First-principles data

Q: What does r²SCAN give for LaSbO (I4/mmm)?
A: The volume is 24.2 Å³ per atom.

Task: estimate the r2SCAN+rVV10 result for La4SiTeS2 (P2/m).
Answer: volume 28.7 Å³ per atom

Q: What does r2SCAN+rVV10 give for orthorhombic PuS₃TlZn (Cmcm)?
A: The nearest neighbours (Zn–S) is 2.30 Å, the nearest neighbours (Pu–S) is 2.78 Å and the nearest neighbours (Tl–S) is 3.27 Å.

Task: estimate the r²SCAN result for hexagonal Al₂HfLaNi₄ (P6̄m2).
Answer: volume 16.2 Å³ per atom

Task: estimate the r²SCAN result for monoclinic gadolinium niobate (C2/c).
Answer: mean Bader basin volume (Gd) 13.8 Å³, mean Bader basin volume (Nb) 9.7 Å³ and mean Bader basin volume (O) 13.2 Å³

Q: What does r²SCAN give for K3CmV2O8 (P21/m)?
A: The nearest neighbours (V–O) is 1.67 Å, the nearest neighbours (Cm–O) is 2.32 Å and the nearest neighbours (K–O) is 2.56 Å.

Q: What does r2SCAN+rVV10 shifted to the HSE06 gap give for orthorhombic RbSH·H₂O (Cmc2₁)?
A: The onset of direct absorption at 1 per μm is 5.32 eV, the calculated onset above band gap is 0.45 eV, the onset of direct absorption at 10 per μm is 6.10 eV, the direct absorption at 589 nm is 0.00 per μm and the efficiency of an ideal solar cell 0.5 μm thick by direct absorption is 0.0 %.

Task: estimate the r²SCAN result for ZrPtGa2 (Cmcm).
Answer: wavelength (dip in reflectance) 540 nm and reflectance (dip in reflectance) 49 %

Task: estimate the r²SCAN result for trigonal BaO₆TaTe (P3̄1c).
Answer: plasma frequency 1.78 eV, rms Fermi velocity 2.76 ×10⁵ m/s, resistivity times mean free path 43.8 ×10⁻¹⁶ Ω m², lowest plasma frequency 0.26 eV, highest plasma frequency 2.17 eV and resistivity times mean free path along best axis 29.5 ×10⁻¹⁶ Ω m²

Task: estimate the r²SCAN result for monoclinic Nb₂Pt₆Rh (C2/m).
Answer: absorption of a small sphere in water (400 to 700 nm) 8.2 μm²/μm³ and absorption of a small sphere in water (700 to 1350 nm) 2.9 μm²/μm³

Q: What does r²SCAN give for tetragonal Ag₆AuSb (P4/mmm)?
A: The states at Fermi level with spin-orbit coupling is 0.29 per eV per atom.

Task: estimate the HSE result for monoclinic S₉V₂ (C2/c).
Answer: calculated band gap 2.24 eV

Q: What does r²SCAN give for VFeZn (P3m1)?
A: The field gradient Vzz (V) is 0.32 ×10²¹ V/m², the field gradient's asymmetry (V) is 0.00, the quadrupole coupling size (V) is 0.402 MHz, the highest NQR line (V) is 0.086 MHz, the field gradient Vzz (Fe) is -0.97 ×10²¹ V/m² and the field gradient's asymmetry (Fe) is 0.00.

Q: What does r2SCAN+U give for LiPb2NiO6 (P1)?
A: The magnetisation is 0.10 T.

Q: What does r²SCAN give for orthorhombic LaLiN₄Zr₂ (Cmcm)?
A: The hole mass (along c) is 0.48 m_e, the hole mass (along a) is 2.3 m_e and the hole mass (along b) is 5.4 m_e.

Q: What does r²SCAN give for tetragonal CaInLa₂ (P4/mmm)?
A: The calculated band gap is 0.00 eV.